Calculated properties

- melt-quenched amorphous InGaZnO4 (quench rate 3 K/ps), O atom (bonded to 3 In; 3.84 Å from the defect) at an O vacancy holding two H (charge 0; as two H on metals; the missing O was bonded to 1 In, 1 Ga and 2 Zn; nearest metals Ga at 1.9 Å, Zn at 2.2 Å, In at 2.4 Å, Zn at 2.5 Å and Ga at 3.5 Å): HSE06 on r2SCAN geometries (remark: such values missed their lab check; a learned potential made the glass) quadrupole coupling C_Q of ¹⁷O 3.78 MHz